First-principles data

[HSE] Pd2Ge3 (Pnma, orthorhombic), (001)-oriented surface, thickness t = 6.3 Å (remark: doubtful: it includes the strain energy of another functional's geometry): specific surface energy = 1.03 J m-2
[r²SCAN] Au2Ag (Cmcm, orthorhombic), (100)-oriented surface, thickness t = 4.1 Å: specific surface energy = 1.08 J m-2
[r²SCAN] Sn4BiTe5 (I4/m), (110) surface, 14.1 Å film: specific surface energy = 0.24 J m-2
[HSE] Pt2Te (P6_3/mmc, hexagonal), (10-11)-oriented surface, thickness t = 12.6 Å (remark: doubtful: it includes the strain energy of another functional's geometry): specific surface energy = 1.05 J m-2
[GGA-PBEsol] Ni2AgSn (Ama2), (010) surface, 9.6 Å film: specific surface energy = 1.11 J m-2
[SevenNet-l3i5 (machine-learned potential)] Fe2Co (I4/mmm, tetragonal), (110)-oriented surface, thickness t = 7.9 Å: specific surface energy = 2.56 J m-2
[r²SCAN] MoAl (Fd-3m, cubic), (001)-oriented surface, thickness t = 9.3 Å: specific surface energy = 2.42 J m-2
[PBEsol+D3(BJ)] Li3As (lithium arsenide) (P6_3/mmc, hexagonal), (0001)-oriented surface, thickness t = 3.9 Å: specific surface energy = 0.89 J m-2
[HSE] BaCu2Sb2Se6 (P-1, triclinic), (010)-oriented surface, thickness t = 6.8 Å: specific surface energy = 0.06 J m-2
[AM05] BaLa2O2 (I4/mmm), (100) surface, 8.3 Å film (remark: doubtful: it includes the strain energy of another functional's geometry): specific surface energy = 0.72 J m-2
[HSE] ScFeSi (P4/nmm, tetragonal), (100)-oriented surface, thickness t = 7.8 Å (remark: doubtful: it includes the strain energy of another functional's geometry): specific surface energy = 1.58 J m-2
[HSEsol] Pd2AsTe (P-6m2, hexagonal), (11-20)-oriented surface, thickness t = 7.9 Å (remark: doubtful: it includes the strain energy of another functional's geometry): specific surface energy = 0.60 J m-2